Q: What does PBEsol give for monoclinic Ni$_3$CoHf$_6$Si$_6$ (Cm)?
A: The shortest center-to-vertex distance in the Si coordination polyhedron is 2.242 Å and the d$_{max}$ from Si to its first coordination shell is 2.906 Å.

Task: estimate the TPSS result for LiLa2RuO6 (P21/c).
Answer: conduction-band effective mass 1.49 mₑ

Task: estimate the r2SCAN+D3(BJ) result for hexagonal MoWS$_4$ (P-6m2) (+1% uniaxial strain along [0001]).
Answer: mean transverse strain ε$_{trans}$ -0.030 %

Task: estimate the PBE result for Fe3Pt2Co3 (P-4m2).
Answer: electronic density of states near the Fermi level (within about 0.2 eV) 0.978 states/eV per atom, spin polarization P close to the Fermi level -60.75 % and maximum local spin moment 2.794 Bohr magnetons

Task: estimate the r2SCAN result for a sheet of Sb2AsPO8 (remark: doubtful).
Answer: CBM depth below vacuum 2.67 eV

Task: estimate the PBEsol result for RbHClF (Ima2) (on the lattice of CsHClF).
Answer: nearest-neighbor distance averaged over all atoms 1.715 Å and average distance from the Rb site to its 12 nearest neighbors 3.470 Å

Q: What does HSEsol give for KBiZr2O6 (Fm-3m)?
A: The theoretical electronic band gap is 1.90 eV.

Task: estimate the SCAN result for a two-dimensional structure of In$_2$BiSbTe$_6$ (+1% uniaxial strain along a shortest lattice vector).
Answer: ionization energy 5.33 eV